Computed values

When ScAlN2 (R3m) is calculated with GLLB-SC (remark: doubtful), the hole effective mass (harmonic mean over directions) is 2.293 mₑ.

We ran vdW-DF-cx on Cd4SeO3 (P-43m) and found that its theoretical E_gap is 0.00 eV.